{"formula": "boron nitride", "sg": "F-43m", "case": "O-Be pair (ON–BeB), charge 0, atom: N with 3 B at 1.52 to 1.54 Å and 1 Be at 1.63 Å, 1.6 Å from the defect", "xc": "r2SCAN ΔSCF", "remark": "such values missed their lab check", "E_B(N 1s) − E_B(N 1s, perfect crystal) [eV]": -0.92, "initial-state component of the nitrogen 1s XPS chemical shift, referenced to the defect-free host [eV]": -1.07, "final-state contribution to the N 1s core-level shift relative to the perfect crystal [eV]": 0.15}
{"formula": "carbon", "sg": "Fd-3m", "case": "substitutional vanadium dopant, charge 0, spin 1/2, about D2d symmetry, nucleus: C with 3 C at 1.50 to 1.51 Å and 1 V at 1.81 Å, 1.81 Å from the atom with the most spin, mean of 4 alike", "xc": "HSE", "A(¹³C) principal value (smallest in magnitude) [MHz]": -16.3, "¹³C hyperfine tensor eigenvalue with the second-largest absolute value [MHz]": -16.4, "largest-magnitude principal value of the ¹³C hyperfine tensor [MHz]": -18.2, "core-polarization contribution to the ¹³C isotropic hyperfine coupling constant [MHz]": 4.47}
{"formula": "interstitial O near the a-ZrO2/a-Al2O3 interface", "case": "d = 4.3 Å into a-ZrO2 (interface 1), coordination 1 O + 2 Zr for charge +2 and 3 Zr for charge -2", "xc": "TASK", "remark": "one site in one model; a metastable level in HSE06; the same calculation in HSE06 missed its lab check", "0/-1 CTL referenced to the VBM of amorphous ZrO2 [eV]": 1.54}
{"formula": "BeO", "sg": "P63mc", "case": "wurtzite structure, in tension along [2-1-10], other stresses relaxed", "xc": "RPBE", "tensile Cauchy stress σ at a strain of 1% [GPa]": 3.64, "tensile Cauchy stress σ at a strain of 2.5% [GPa]": 8.64, "tensile Cauchy stress σ at a strain of 5% [GPa]": 16.0, "tensile Cauchy stress σ at a strain of 7.5% [GPa]": 22.2, "tensile Cauchy stress σ at a strain of 10% [GPa]": 27.3, "tensile Cauchy stress σ at a strain of 12.5% [GPa]": 31.5}
{"formula": "monoclinic HfO2", "sg": "P21/c", "case": "interstitial W, net spin 0 μB at charge +6 and 1 μB at charge +5", "xc": "r²SCAN", "remark": "an unsure charge correction", "configuration coordinate displacement ΔQ for the +6/+5 transition [amu^½ Å]": 2.14, "peak atomic displacement for the +6/+5 charge-state pair [angstrom]": 0.11}
{"formula": "Nb on Hf's site near the interface of monoclinic HfO2(001) on amorphous SiO2", "case": "1.0 Å into monoclinic HfO2 from interface 2, site bonded to 7 O", "xc": "TASK", "remark": "one site in one model; the same calculation in HSE06 missed its lab check", "CTL (+1/0) relative to the m-HfO2 VBM [eV]": 4.04, "CTL (0/-1) relative to the m-HfO2 VBM [eV]": 4.68}
{"formula": "layered hexagonal (held flat) GaN with Zn on 16.7% of the cation sites and Sn on 16.7% of the cation sites", "case": "stress-free, one quasi-random Ga32Zn8Sn8N48 cell", "xc": "r²SCAN", "remark": "the same calculation in HSE06 missed its lab check", "theoretical E_gap (counting any defect levels) [eV]": 0.70}
{"formula": "O2* on Rh(211) at an EtCp precoverage of 1.7 nm⁻²", "case": "supercell area of 1.78 nm²", "xc": "rev-vdW-DF2", "remark": "it may split as it lands", "net Bader charge of the adsorbate [e]": -0.72, "work function change upon adsorption, ΔΦ [eV]": 0.18, "highest-frequency harmonic mode of the adsorbate [1/cm]": 738}
{"formula": "gaseous Mg(OEt)", "case": "name: ethoxomagnesium", "xc": "binary-encounter-Bethe (BEB) theory on G0W0 levels//ωB97X-D3(BJ)", "remark": "this method missed its lab check", "peak value of the total electron ionisation cross-section Q_ion [Å²]": 11.4}
{"formula": "alpha-quartz SiO2", "sg": "P3221", "case": "Sn on Si's site next to interstitial O, in its lowest form at each charge", "xc": "HSE", "remark": "the supercell may bias an open shell's anisotropy; not checked against measurements", "thermodynamic transition level ε(+2/+1) relative to the valence band maximum at a hydrostatic volumetric strain of -1.5% [eV]": 0.625, "thermodynamic transition level ε(+2/+1) relative to the valence band maximum at a hydrostatic volumetric strain of +1.5% [eV]": 0.608, "(+2/+1) charge transition level above the VBM at -2% biaxial strain in the (001) plane [eV]": 0.687, "(+2/+1) charge transition level above the VBM at +2% biaxial strain in the (001) plane [eV]": 0.586, "thermodynamic transition level (+2/+1) relative to the valence band maximum, uniaxial stress along [100] giving -1% strain, energetically preferred orientation [eV]": 0.604, "thermodynamic transition level (+2/+1) relative to the valence band maximum, uniaxial stress along [100] giving +1% strain, energetically preferred orientation [eV]": 0.594}
{"formula": "H/W(110) at a coverage of 7.1 atoms/nm²", "case": "recoil ejection of H from the surface, momentum imparted along the outward normal to the topmost atom, H, held to the surface by 3 H-W bonds, 0.85 nm² surface cell at 0 K", "xc": "r2SCAN molecular dynamics", "remark": "this method missed its lab check on differences between elements' cohesive energies", "recoil energy at the ejection threshold [eV]": 3.17, "threshold recoil energy as a multiple of the removal energy without relaxation": 1.01}
{"formula": "a-In–Ga–Zn–O with cation ratio In:Ga:Zn = 5:1:6", "case": "O atom (bonded to 1 In, 1 Ga and 2 Zn; 2.30 Å from the defect) at interstitial H (charge -1; as a hydroxyl; nearest metals Zn at 2.4 Å, Zn at 2.4 Å, Zn at 2.4 Å, Ga at 2.6 Å and In at 2.7 Å)", "xc": "LAK on r2SCAN geometries", "remark": "such values missed their lab check; a learned potential made the glass; it may ionize in a larger cell; metals trap two of the electrons, and in HSE06 such forms are almost never as stable as charge +1; includes a lasting rearrangement of the glass", "¹⁷O QCC (C_Q) [MHz]": -1.94}
{"formula": "PtCl2(CO)2 adsorbed on Si-terminated PtSi(011) (axes b < a < c) precovered with 17.7 Pt per nm²", "case": "1.58 nm² cell", "xc": "rev-vdW-DF2", "remark": "this method missed its lab check on clean surfaces; the surface itself rearranges; an adsorbed state may be short-lived", "ΔE_ads (negative for stable adsorption) [eV]": -2.70}
{"formula": "purple plague", "sg": "Fm-3m", "case": "interstitial Ar atom (Ar_i), a further low-energy defect structure, host Al dislodged to an off-lattice position by Ar taking its site, 4 Au and 7 Al around the Ar atom, which lies 0.39 Å from the closest ideal Al site", "xc": "RPBE on rescaled r2SCAN geometries", "remark": "not checked against measurements", "E − E_ref (no ZPE, ref. = most stable site in r2SCAN, with Ar adjacent to 8 Al + 6 Au) [eV]": 0.22}
{"formula": "gas-phase dissociative ionization e⁻ + AcOnBu → CH3CH2CH2CH2OCO + CH3⁺ + 2 e⁻", "case": "parent molecule: butyl acetate", "xc": "CCSD(T)//ωB97X-D3(BJ)", "thermodynamic threshold energy at 0 K [eV]": 13.80}
{"formula": "amorphous indium-zinc oxide (1:2 In:Zn)", "case": "O atom (neighbours Zn at 2.05 Å (which has 4 O), In at 2.19 Å (5 O), In at 2.22 Å (6 O), In at 2.30 Å (5 O), Zn at 2.33 Å (5 O)), undefected host, quenched structure no. 1, broadening width 1 eV, energies corrected to reproduce the experimental peak in ZnO", "xc": "r2SCAN with a full core hole", "remark": "such values missed their lab check; a learned potential made the glass", "photon energy at which the O K-edge absorption cross section first reaches 0.25 Mb [eV]": 531.59, "center of mass of the O K-edge XAS spectrum between 528 and 548 eV [eV]": 538.52, "E_peak (O K-edge XAS, peak 1 of 3) [eV]": 533.8, "E_peak (O K-edge XAS, 2nd of 3 peaks) [eV]": 539.1, "O K-edge absorption peak energy (3rd of 3 peaks) [eV]": 540.9}
{"formula": "diffusive transport of arsenic along the Rh(111)/TiN(111) coincidence interface (TiN terminated by Ti)", "case": "commensurate 16:13 interface supercell, rotated 13.9°, TiN strained -0.4%/-0.4%", "xc": "RPBE", "remark": "the same calculation in r2SCAN missed its lab check; an idealized interface", "excess energy of As on a substitutional site over the most favorable As configuration there [eV]": 0.00, "relative energy of the substitutional As–vacancy pair on Rh sites, referenced to the most stable As state there [eV]": 1.08}
{"formula": "4H-silicon carbide", "sg": "P63mc", "case": "vacancy-Al pair (VC–AlSi), at the hexagonal C site and the quasi-cubic Si site, total magnetic moment 0 μB (charge +1) and 1 μB (charge 0), metastable state of charge +1", "xc": "HSE", "remark": "such energies were too low in their lab check", "vertical optical emission energy, conduction band to defect, charge +1 before capture [eV]": 0.77, "vertical photoionization energy for electron emission from charge state 0 [eV]": 1.67, "E_em^vert (h⁺ capture, initial q = 0) [eV]": 1.47, "vertical excitation energy from the VBM to the defect level, initial charge state +1 [eV]": 2.37}
{"formula": "Cl at the coincidence interface of Ru(0001) with bcc Ta(110)", "case": "areal solute density 1/0.76 nm⁻², commensurate 6:5 surface cells, θ = 19.5°, ε(Ta) = 0.2%, -1.8%", "xc": "RPBE", "remark": "the same calculation in r2SCAN missed its lab check; an idealized interface, with no sites tried inside the Ta; the conductor would break within itself first", "Rice-Wang embrittlement energy per solute atom, signed negative for embrittlers and positive for cohesion enhancers, solute ending up on the Ru fracture surface [eV]": -4.64}
{"formula": "β-Ga2O3", "sg": "C2/m", "case": "Li on Ga's site next to N on O's site, charge +1, spin 1, on the Ga site with 4 O at a mean 1.84 Å and the O site with 3 Ga at a mean 1.91 Å, about C1 symmetry, nucleus: Ga with 5 O at 1.92 to 2.04 Å and 1 N at 2.20 Å, 2.2 Å from the atom with the most spin", "xc": "DD-PBE0 on HSE06 geometries", "remark": "the sign means little, as η is near 1", "C_Q(⁶⁹Ga) [MHz]": 17.2}
{"formula": "a shorted capacitor of polar (Pca21) Hf0.5Zr0.5O2 (111) between Ir(111) electrodes", "case": "6 cation planes thick, ordered alloy, fcc Ir strained to fit the film, abrupt single-domain model, polarization counted from cubic fluorite, with 1/2 O removed for each outermost cation at its top interface, polarized away from the top interface, at the interface that the polarization points away from", "xc": "r2SCAN+rVV10", "remark": "not checked against measurements", "density of atomic contacts across the interface between film-side O and electrode-side Ir [per nm²]": 4.4, "closest O(film)···Ir(electrode) contact [angstrom]": 2.08, "avg. contact length, film O to electrode Ir [angstrom]": 2.15, "density of atomic contacts across the interface between film-side Hf and electrode-side Ir [per nm²]": 15.5, "closest Hf(film)···Ir(electrode) contact [angstrom]": 2.72, "avg. contact length, film Hf to electrode Ir [angstrom]": 3.17}
{"formula": "clean rutile SnO2 (110) surface", "case": "ordered monolayer of the carboxylic acid C13H23F3O2 (R-COOH → RCOO* + H*, R = 12,12,12-trifluorododecyl, H* on a surface anion)", "xc": "r2SCAN+rVV10 on rev-vdW-DF2 geometries", "remark": "this kind of calculation missed its lab check; sensitive to the slab's thickness; at one density or more, not every molecule is bonded to the surface; at one density or more, protons moved, so the layer isn't quite the equation's product", "grafting density σ with minimum energy per molecule (σ = 2.33, 3.11 or 4.66) [molecules/nm²]": 2.33}
{"formula": "intermediate of the gas-phase reaction Ru(EtCp)(dmpd) + Si(NH2)4 → Ru(dmpd)(NH2) + Si(NH2)3(cyclo[C(CH2CH3)CHCHCHCH])", "case": "singlet, with both the old and the new bonds; second reactant: a molecular model of an amino group; surface modeled: silicon nitride; dmpd: 2,4-dimethylpentadienyl", "xc": "ωB97X-D3(BJ)", "r_Si–C (bond formed during the reaction) [angstrom]": 1.94, "Mayer bond order (MBO) of the Si–C bond created during the reaction": 0.84}
{"formula": "gas-phase reaction e⁻ + CoCl2·THF → [CoCl·THF]⁺ + Cl + 2 e⁻", "case": "thf: tetrahydrofuran", "xc": "PBE0-D3(BJ)//ωB97X-D3(BJ)", "remark": "not checked against measurements", "thermodynamic threshold energy at 0 K [eV]": 10.67}
{"formula": "reaction IrCl(CO)3* → Ir(CO)3* + Cl* on Si-terminated IrSi(011) (axes b < a < c) precovered with 19.1 Ir per nm²", "case": "supercell area of 1.57 nm²", "xc": "optB88-vdW//rev-vdW-DF2", "remark": "the same calculation in rev-vdW-DF2 missed its lab check on clean surfaces' barriers", "energy of the activated complex relative to the reactant in the gas phase [eV]": -3.33}
{"formula": "attack of aqueous HF on Si(SiH3)3–H (molecular model of Si) with Si–H bond rupture", "case": "no further explicit waters, etchant at 1 mol/L, direct path with no adduct", "xc": "ωB97M-V/C-PCM//B3LYP-D4", "remark": "this method missed its lab check", "G(reactant complex) − G(separated reactants) at 25 °C [kJ/mol]": 21.8, "relative Gibbs free energy of the TS for Si–F formation, Si–H cleavage and H transfer at 25 °C (separated reactants = 0) [kJ/mol]": 179.3, "Gibbs free energy of the product complex relative to the separated reactants at 25 °C [kJ/mol]": -57.3}
{"formula": "H in place of one Mo atom 1.4 Å below the Mo(100) surface", "case": "H sits at the side of the vacancy, whose formation is included", "xc": "RPBE on rescaled rev-vdW-DF2 geometries", "remark": "the same calculation in rev-vdW-DF2 missed its lab check on pure metals; metastable, as a structure with a displaced host atom lies over 1 eV lower", "substitutional formation energy of H on the Mo site relative to ½ H2(g) and bulk Mo [eV]": 1.37, "energy of segregation from the corresponding site 4.6 Å deep to this site (negative if favorable) [eV]": -1.55}
{"formula": "SiOCN glass (H atomic fraction 11%, model stoichiometry Si40O40N18C10H14)", "case": "reaction Si-O + HCl → Si-Cl + H-O of one molecule with one Si-O bond, single typical site: bond length 1.6 Å, Si under attack with 4 O neighbors, departing O with 2 Si neighbors and a bond angle of 142°", "xc": "r2SCAN+rVV10", "remark": "not checked against measurements; the glass is a bond-switching model", "insertion energy of the intact molecule from the gas phase to a site beside the bond in the empty glass [eV]": -0.21}
{"formula": "amorphous In-Ga-Zn oxide (In:Ga:Zn = 1:2:1)", "case": "In atom (bonded to 6 O at 2.07 to 2.38 Å), defect-free, quenched sample 6", "xc": "HSE06 on r2SCAN geometries", "remark": "such values missed their lab check, which had only other elements; a learned potential made the glass", "¹¹⁵In quadrupolar coupling constant C_Q [MHz]": -228}
{"formula": "amorphous indium-gallium oxide (1:5 In:Ga)", "case": "Ga atom (bonded to 4 O; 3.96 Å from the defect) at interstitial H (charge -1; as H on metal; nearest metals Ga at 1.6 Å, In at 2.0 Å, In at 3.3 Å, Ga at 3.4 Å and Ga at 3.5 Å)", "xc": "HSE06 on r2SCAN geometries", "remark": "such values missed their lab check; a learned potential made the glass; usually not the lowest form at this charge", "gallium-71 quadrupolar coupling C_Q [MHz]": 28.6}
{"formula": "the third intermediate in the aqueous cleavage of the Si-N bond of SiF3-NHSi(CH3)3 (a cluster model of SiCN) by H3PO4", "case": "3 further explicit waters, etchant at 1 mol/L, associative path; at this point: adduct", "xc": "B3LYP-D4/C-PCM", "silicon–nitrogen separation along the bond to the leaving group [angstrom]": 1.913}
{"formula": "reaction [Ce(H2O)8]³⁺ + C7H4O3²⁻ ⇌ [Ce(C7H4O3)(H2O)6]⁺ + 2 H2O in aqueous solution", "case": "ligand, in any protonation state: salicylate", "xc": "PBE0-D3(BJ)/SMD//B3LYP-D4 with 12 explicit outer waters", "remark": "the same calculation in ωB97M-V/SMD missed its lab check; the method's mean absolute error on like measurements is 3.3 log units", "base-10 logarithm of the binding constant K at 25 °C": 11.6}